Calculated properties

Calculations on a surface Ir atom (bonded to 9 Ir, and to C of the adsorbate; 1.1 Å below the adsorbate-free surface's top heavy atom) beside intact adsorbed RuCp2 on 0.25 ML O(fcc)/Ir(111)-(2×2) (adsorbed at an areal density of 0.98/nm²) with r2SCAN+rVV10 (remark: partly dissociated, with a bond stretched by over 18%) yield a shortest bond length Ir-Ir of 2.72 Å, a longest bond length Ir-Ir of 2.78 Å and a bond length Ir-C (to the adsorbate) of 2.10 Å. With ωB97M-V/SMD//B3LYP-D4 with no outer waters, we obtain for the [Cu(C2H3N)(H2O)5]²⁺ complex in water (octahedral, doublet, ligand bound by 1 N; ligand, in any protonation state: acetonitrile) an intrinsic atomic orbital charge on Cu of 1.47 e, an intrinsic atomic orbital charge on the acetonitrile ligand of 0.14 e, a mean intrinsic atomic orbital charge per water ligand of 0.08 e, an intrinsic atomic orbital charge on the most positive H of 0.441 e and a spin population on Cu of 0.80. Calculations on the reaction O-H* + Hf(MeCp)2Me(OMe) → O-Hf(MeCp)2(OMe)* + CH4 (Hf(MeCp)2Me(OMe) = methoxo(methyl)bis(methylcyclopentadienyl)hafnium) at a full inhibitor layer of bis(dimethylamino)dimethylsilane (bound by SiMe2(NMe2)2 + H* → SiC4H12N* + C2H7N; 2.1 per nm²), less one molecule per cell, on non-crystalline SiO2 with 4.1 surface OH groups per square nanometer (at a gas pressure of 10 Pa, in a 1.45 nm² simulation cell) with transition-state theory on ωB97M-V//r2SCAN+rVV10 (remark: not checked against measurements; one patch of a glass that a learned potential made; the reference layer relaxed to a lower form; the slab has a lower form; with estimated vibrations) yield a log10 of the net rate per site in s⁻¹, ignoring competing reactions (150 °C) of -4.4, a log10 of the net rate per site in s⁻¹, ignoring competing reactions (250 °C) of -4.3 and a log10 of the net rate per site in s⁻¹, ignoring competing reactions (350 °C) of -4.2. Calculations on the reaction Ru(acac)3* → Ru(acac)2* + acac* on Ru(0001) precovered with 3.8 NH per nm² (1.59 nm² cell, acac: acetylacetonate) with RPBE//rev-vdW-DF2 (remark: the barrier may be too high, as the path starts above the reactants' lowest state; DFT didn't follow the whole path; the clean surface's value is doubtful) yield an energy of the transition state less that on the clean surface, both relative to the gas of 1.45 eV. With GGA-PBEsol, we obtain for a perovskite cell of 4 SrTiO3 units with co-substitution of 1 Sr by La and 1 Ti by Al (lowest arrangement found, (001) film clamped to the lattice of SrVO3, space group P2, pseudocubic axes a ≤ b, single domain at 0 K and fixed strain) (remark: the same calculation in r2SCAN+rVV10 missed its lab check; for one orientation of the dopants; omits the quantum motion that keeps real SrTiO3 non-polar) a mean static permittivity of 105, a static permittivity normal to the film of 78.2, a static permittivity along a of 76.4, a static permittivity along b of 161 and a static permittivity along c of 78.2. With LDA, we obtain for wurtzite AlN with 16.7% Y on the cation sublattice, the Y atoms filling neighboring basal planes in turn (no applied stress or strain, Al40Y8N48 cell, mono-domain) (remark: not checked against measurements) a piezoelectric constant e33 of 1.48 C/m², a piezoelectric constant e31 of -0.49 C/m², a piezoelectric constant e15 of -0.61 C/m² and a piezoelectric constant e31,f of a clamped film of -1.07 C/m². With HSE, we obtain for an isolated Au adatom on a free-standing β-As monolayer (remark: such sites, shapes and spins missed their lab check) a net spin moment (charge +1) of 0.0 μB, a distance from the Au atom to its nearest neighbour, As (charge +1) of 2.65 Å, a height of the Au atom above the sheet's outer atomic plane (charge +1) of 1.55 Å, a Bader charge of the Au atom (charge +1) of 0.01 e, a net spin moment (charge 0) of 1 μB and a distance from the Au atom to its nearest neighbour, As (charge 0) of 2.71 Å. With DD-RSH-CAM, we obtain for a Sc(Al) center in CuAu-I Ga0.5Al0.5As (ordered alloy) an only stable charge of 0.00 e.